α-cristobalite SiO2(101) with 4.9 single silanols per nm², reaction O-H* + SiMe(OMe)3 + MeNH2 → O-SiMe(OMe)2* + MeOH + MeNH2 (first ligand exchange), 1.63 nm² cell by HSE06-D3(BJ)//r2SCAN+rVV10 with a ωB97M-V cluster correction (remark: r2SCAN+rVV10 missed its lab check on barriers) → barrier height ΔE‡ referenced to the adsorbed reactant state 0.76 eV, E(TS) − E(separated reactants) -1.15 eV, activation barrier for the reverse reaction, starting from the adsorbed products 0.60 eV, overall barrier height including desorption, max(E$_j$ − E$_i$) over all states i and later states j 1.25 eV